Simulation summary

[DD-PBE0 on HSE06 geometries] monoclinic zirconium(IV) oxide, oxygen-silicon pair (O_i–Si_Zr), charge +1, spin 1/2, about C1 symmetry, nucleus: Zr with 7 O at 2.06 to 2.25 Å, 3.01 Å from the atom with the most spin (remark: the sign means little, as η is near 1): quadrupole coupling eQVzz/h of ⁹¹Zr = -25.1 MHz